First-principles data

an isolated pair of neutral Cd and Xe atoms, lowest electronic state found, spin-unrestricted
functional: scalar-relativistic r2SCAN
S² expectation value at an internuclear distance of 0.8 Å: 2.08
S² expectation value at an internuclear distance of 0.9 Å: 0.00
S² expectation value at an internuclear distance of 1 Å: 0.00
S² expectation value at an internuclear distance of 1.1 Å: 0.00
S² expectation value at an internuclear distance of 1.2 Å: 0.00
S² expectation value at an internuclear distance of 1.3 Å: 0.00

reaction Mo(HN(CH3)2)(N(CH3)2)3(NH)* → Mo(N(CH3)2)3(NH)* + HN(CH3)2* on Mo/N-terminated β-Mo2N(001)
functional: rev-vdW-DF2
remark: the barrier may be too low, as DFT didn't follow the whole path; a much lower path may exist; the saddle is mainly another motion than the bond's breaking
d(Mo–N) at the transition state for the bond being cleaved: 3.51 angstrom
rigid-slab imaginary frequency at the first-order saddle point, given as a positive number: 95 cm⁻¹
net Bader charge of the adsorbate at the transition state: -0.62 e
ZPE difference between transition state and initial state: -0.17 eV

hydroxylated α-cristobalite SiO2(101) (4.9 OH/nm², single silanols), etch step (*O)3Si(SH) + HCl(g) → (*O)3SiCl + H2S(g) (HCl replacing SH), 1.63 nm² slab model
functional: r2SCAN+rVV10
theoretical electronic gap of the starting thin slab model, counting surface states: 5.68 eV
theoretical thin-slab band gap including surface states after the reaction step and removal of any gaseous product: 6.62 eV

Pt(MeCp)(CH3)2 adsorbed on Pt(111)
functional: RPBE//rev-vdW-DF2
remark: the same calculation in rev-vdW-DF2 missed its lab check
formation energy (reference species: Pt(s), CH4(g), H2(g)): 9.07 eV

4H-SiC (P6_3mc), P in an interstitial position (P_i), 4H structure, charge state +3, electron-phonon scattering not included, defect density 1e20 cm^-3
functional: HSE06 (partly with r2SCAN force constants) + T-matrix and Boltzmann transport
remark: the same calculation in r2SCAN missed its lab check on dopants that give free carriers; the defect's scattering is probably a little low; from a small supercell, whose images affect the defect strongly
mode-averaged phonon-defect scattering rate at ν = 2 THz: 0.15 ns⁻¹
mode-averaged phonon-defect scattering rate at ν = 3 THz: 0.81 ns⁻¹
mode-averaged phonon-defect scattering rate at ν = 4 THz: 2.9 ns⁻¹
mode-averaged phonon-defect scattering rate at ν = 6 THz: 25 ns⁻¹
mode-averaged phonon-defect scattering rate at ν = 8 THz: 180 ns⁻¹
mode-averaged phonon-defect scattering rate at ν = 12 THz: 150 ns⁻¹

gas-phase reaction WF4 + H2 → WHF3 + HF
functional: CCSD(T)//PBE0-D3(BJ)
remark: not checked against measurements; the products need a change of spin; oxidative addition wasn't searched
enthalpy of activation at 298 K (one step, relative to separated reactants): 143.2 kJ mol⁻¹

Sc-doped wurtzite AlN with Sc on 27.1% of cation sites, (0001) film, 0% biaxial strain, one Al35Sc13N48 SQS
functional: r²SCAN
remark: not checked against measurements
v_L along c at constant D: 9.27 km s⁻¹

pristine Ru(0001), Cl atom (in Cl3OW; bonded to W, and to Ru of the surface) of reacted WOCl4 (split into Cl3OW (on Ru) and Cl (on Ru)), adsorption density 0.99 nm⁻²
functional: RPBE ΔSCF on r2SCAN+rVV10 geometries
remark: its lab check passed, but had no case like this; other products may be lower
E_B(Cl 2p3/2) (E_F = 0, calibrated to one experimental line): 199.14 eV

a-TiO2 slab with 4.1 surface OH per nm², reaction C2H3O2* + H2 → AcOH + H* at a full inhibitor layer of acetic acid (bound by AcOH + OH* → C2H3O2* + H2O; 4.1 per nm²), slab cell with a surface area of 1.46 nm²
functional: HSE06-D3(BJ)//r2SCAN+rVV10
remark: r2SCAN+rVV10 missed its lab check on layers' densities and losses; one patch of a glass that a learned potential made
reaction energy before product desorption, relative to the separated reactants: 0.91 eV
reaction energy between isolated reactants and isolated products: 2.08 eV
energy required to desorb the gaseous product: 1.18 eV

tetragonal (P42/nmc) ZrO2 with Si on 6.25% of the cation sites, clamped to the polar phase's (111) plane at -1% biaxial strain, in its own lowest orientation, one quasi-random Zr30Si2O64 cell
functional: r²SCAN
remark: the same calculation in r2SCAN+rVV10 missed its lab check
energy above the polar Pca2_1 film: -43.8 meV per formula unit

amorphous indium gallium zinc oxide with an atomic ratio of In:Ga:Zn = 1:1:4, In atom (bonded to 6 O; 3.77 Å from the defect) at interstitial H (charge -1; as H on metal; nearest metals Zn at 1.6 Å, Zn at 1.7 Å, Zn at 2.9 Å, Ga at 3.2 Å and In at 3.5 Å)
functional: r²SCAN
remark: such values missed their lab check, which had only other elements; a learned potential made the glass; usually not the lowest form at this charge; includes a lasting rearrangement of the glass; the sign means little, as η is near 1
QCC C_Q for In-115: 154 MHz
η (EFG): 1

amorphous indium gallium zinc oxide with an atomic ratio of In:Ga:Zn = 2:3:1, O atom (bonded to 2 Ga and 1 Zn; 3.05 Å from the defect) at an O vacancy (charge 0; the missing O was bonded to 1 In and 2 Ga; nearest metals In at 1.4 Å, Ga at 2.0 Å, Ga at 2.5 Å, Zn at 3.5 Å and Ga at 3.5 Å)
functional: r²SCAN
remark: such values missed their lab check; a learned potential made the glass
nuclear quadrupole coupling constant C_Q of ¹⁷O: 5.33 MHz
η (EFG): 0.29